compound, space group, method, remark, formation energy per atom [eV per atom]
Mo2Ru3W, #187, r2SCAN, -, 0.11
CuGa3As2Se2, P-4m2, r2SCAN, -, -0.51
Co2Fe3Ni2, #44, HSE06, doubtful: it includes the strain energy of another functional's geometry, -0.08
Sr5Ga5Pb, P-6m2, r2SCAN, -, -0.56
PdNiSi, P4/nmm, HSE06, -, -0.77
AgCoRu6, #200, GAM, doubtful: it includes the strain energy of another functional's geometry, 0.57
Cd2Pb2S3Te, #99, HSE06, doubtful: it includes the strain energy of another functional's geometry, -0.45
Co6Cr8PdPt, #10, r2SCAN, -, 0.15
HfNi7, #187, GAM, -, -0.12
D019 GaMn3, #194, HSE06, -, -0.04
Ca2MgCo2, Immm, LDA, doubtful: it includes the strain energy of another functional's geometry, 0.13
CoCu2GaSc4, #166, PET-OMat-S (machine-learned potential), -, -0.40